First-principles data

Task: estimate the r2SCAN result for monoclinic Cs₂NbBr₆ in C2/m, no. 12 (constrained to the Tl₂NbBr₆ lattice).
Answer: mean nearest-neighbour distance 2.810 Å and mean Cs-site bond distance (CN = 5) 3.674 Å

Task: estimate the r2SCAN result for monoclinic RuAsTe in P2₁, no. 4.
Answer: directionally averaged hole effective mass (harmonic mean) 0.817 m_0

Q: What does HSE06+BSE give for tetragonal SrPbZn₂Cl₈ in I4̄, no. 82 (constrained to the SrCaZn₂Cl₈ lattice)?
A: The median optical excitation energy is 7.829 eV.

Q: What does r2SCAN give for Ti3Mo5 in P4/mmm?
A: The bulk modulus B0 is 195 GPa.

Task: estimate the MACE-MPA-0 (machine-learned potential) result for orthorhombic La₃Ga₄ in Immm, no. 71.
Answer: atomic volume 26.3 Å3/atom

Task: estimate the r2SCAN result for orthorhombic Hg₃GeS₂Se₂ in Cmmm, no. 65 (remark: doubtful: two programs disagree under PBEsol).
Answer: k at 589 nm 1.885

Q: What does PBEsol give for cubic V₆InSn in Pm3̄, no. 200?
A: The calculated band gap is 0.00 eV.

Task: estimate the PBEsol result for monoclinic Pd₂PtC₂ in C2, no. 5 (constrained to the Pd₂PtB₂ lattice).
Answer: calculated band gap 0.00 eV

Task: estimate the MS0 result for rhombohedral Ga₄N₃P in R3m, no. 160.
Answer: E_f -0.28 eV/atom

Q: What does LDA give for AlInGa2PSb3 in P1 (P1 order with 83% unlike pairs)?
A: The calculated band gap is 0.00 eV.

Task: estimate the PBEsol result for Pd3Zn in Cmmm.
Answer: mean density of states in a window of roughly ±0.2 eV centred on EF 0.839 states/eV per atom, mean carrier speed at the Fermi energy 3.866 10⁵ m/s, modulus of rigidity (Hill average) 58.92 GPa, Young's modulus E in the Hill approximation 159.9 GPa, ν_VRH 0.357 and polycrystalline longitudinal elastic wave velocity vl 4.852 km/s

Task: estimate the PBEsol result for La3AuN3 in P4/mmm (+2.25% uniaxial strain along [100]).
Answer: mean density of states in a window of roughly ±0.2 eV centred on EF 0.266 states/eV per atom, energy relative to the unstrained structure 4.300 meV per atom and uniaxial stress (tension positive) 3.436 GPa